HSE06 run on (112̄0)-oriented HfTiAsP surface (P3̄m1), film 3.6 angstroms in thickness finished: work function = 4.7 eV
LDA run on Cu₂CdSiS₄ (Pmn2₁), Mn(Si) defect, on 1 of 4 sublattice sites (remark: doubtful: it includes the strain energy of another functional's geometry) finished: substitution energy = 1.7 eV
PBEsol run on NaAl11N12 (R3), far pair finished: largest spin moment on one atom = 0.303 μB
r2SCAN run on silver telluride Ag₂Te₃ (Immm) finished: density of states within about 0.2 eV of the Fermi level = 0.259 states/eV per atom
HISS run on K2S2O5 (P21/m), (010) surface, 12.3 Å film (remark: doubtful: it includes the strain energy of another functional's geometry) finished: surface energy = 0.3 J/m2
r2SCAN run on magnesium mercury zinc sulfide MgHgZnS₃ (C2) finished: lattice constant a = 5.640 Å, lattice constant b = 17.05 Å, lattice constant c = 3.983 Å
HSE06 run on zirconium silver selenide Zr₂AgSe₄ (I4₁/amd), Hf(Zr) defect, on 1 of 8 sublattice sites finished: substitution energy = 0.2 eV
HSE06 run on yttrium nickel aluminum germanide YNiAl₄Ge₂ (R3̄m), (112̄0)-oriented surface, film 4.1 angstroms in thickness (remark: doubtful: it includes the strain energy of another functional's geometry) finished: surface energy = 1.3 J/m2
SG4 run on Sc2RuZn2 (I4/mmm), (101) surface, 12.6 Å film finished: theoretical band gap = 0.0 eV
r2SCAN run on (100)-oriented intermetallic BaPt₂Zn₄ surface (P4₂/mnm), film 7.9 angstroms in thickness finished: theoretical band gap = 0.0 eV
HSE06 run on calcium indium telluride CaIn₂Te₄ (Cccm), Bi(Te) defect (site 2 of 2), on 1 of 16 sublattice sites finished: theoretical widest gap near the Fermi level = 0.782 eV, theoretical gap between filled and empty levels = 0.782 eV, net spin moment of the cell = 1 μB, largest spin moment on one atom = 0.358 μB
r2SCAN run on Fe6PtPdNi2 (P4mm), (110) surface, 3.7 Å film finished: work function = 4.6 eV
r2SCAN+rVV10 run on magnesium selenide MgSe (Cm) finished: hole mass (harmonic mean over directions) = 0.609 m_e
HSE06 run on Ni, In(Ni) defect, on 1 of 27 sublattice sites (remark: doubtful: the cells may be in different spin or electronic states, so their differences needn't come from the stated change) finished: density of states within about 0.4 eV of the Fermi level = 0.326 states/eV per atom, spin polarisation near the Fermi level = -50.79 %, net spin moment of the cell = 21.9 μB, largest spin moment on one atom = 0.982 μB
r2SCAN run on (010)-oriented intermetallic Ba₅Ca surface (Amm2), film 4.3 angstroms in thickness finished: work function = 2.3 eV
r2SCAN run on Ti2NbRuAl4 (Pmmm), neutral H interstitial, 32-atom cell, from the pure elements finished: defect formation energy = 0.2 eV
r2SCAN run on hafnium nickel germanide Hf₃NiGe₂ (Pnma), (100)-oriented surface, film 15.9 angstroms in thickness finished: density of states within about 0.2 eV of the Fermi level = 0.587 states/eV per atom
MACE-MPA-0 (machine-learned potential) run on intermetallic Nb₂WMo₄ (R3m), Mn(Mo) defect (next to 4 Mo and 4 Nb), on 1 of 16 sublattice sites finished: substitution energy = 0.2 eV
r2SCAN run on (112̄0)-oriented Ta₄CN₃ surface (P6̄m2), film 5.9 angstroms in thickness finished: mean distance to the nearest neighbour = 2.096 Å, distance between the film's outermost nuclei = 4.259 Å, shortest distance between two atoms = 2.026 Å
PBEsol run on (110)-oriented intermetallic LaYNiCu surface (F4̄3m), film 9.8 angstroms in thickness finished: work function = 2.9 eV
r2SCAN run on strontium hafnium zirconium oxide Sr₄Hf₃ZrO₁₂ (P1̄), Ba(Sr) defect (site 2 of 2), on 1 of 8 sublattice sites finished: lattice constant a = 5.803 Å, lattice constant b = 5.819 Å, lattice constant c = 8.200 Å, mean distance from the doped site to its 8 nearest neighbours = 2.809 Å, change in volume per atom = 0.973 %
HSE12s run on Y₃IrPtAgIn₃ (P3), Ni(Pt) defect, on 1 of 6 sublattice sites finished: density of states within about 0.4 eV of the Fermi level = 0.457 states/eV per atom
MS-B86bl run on intermetallic FeIr₂Zn (P4/mmm), In(Zn) defect, on 1 of 8 sublattice sites (remark: doubtful: it includes the strain energy of another functional's geometry) finished: substitution energy = 0.4 eV
r2SCAN run on (110)-oriented intermetallic VW₈ surface (I4/mmm), film 6.6 angstroms in thickness finished: density of states within about 0.2 eV of the Fermi level = 0.847 states/eV per atom
mBEEF run on intermetallic FeAl₂Cd₄ (C2/m) finished: density of states within about 0.4 eV of the Fermi level = 0.369 states/eV per atom, spin polarisation near the Fermi level = -25.29 %, largest spin moment on one atom = 2.102 μB
r2SCAN run on intermetallic Li₃Ag₃Au₅ (Cm) finished: energy of formation = -0.3 eV/atom
rVV10 run on hafnium sulfide HfS₂ (R3̄m), ultrathin sheet, 1-layer-thick film finished: cleavage energy = 0.3 J/m2
r2SCAN run on Ti₂GaC MAX phase finished: volume = 14 Å³/atom
PBEsol run on NaMoO2 (P-1), Ta substituting for Mo (site 2 of 2), 1 in 8 finished: density of states within about 0.4 eV of the Fermi level = 0.158 states/eV per atom
PBEsol run on ScMnRuSi2 (I-4m2), (100) surface, 3.9 Å film finished: density of states within about 0.2 eV of the Fermi level = 0.766 states/eV per atom, spin polarisation near the Fermi level = -26.47 %, largest spin moment on one atom = 3.073 μB
MACE-MPA-0+D3(BJ) (machine-learned potential) run on (100)-oriented CaAg₂GeS₄ surface (I222), film 6.8 angstroms in thickness finished: surface energy = 0.4 J/m2
AM05 run on (100)-oriented CdHg₄Se₂Te₃ surface (I4̄m2), film 6.8 angstroms in thickness finished: ionization energy = 4.9 eV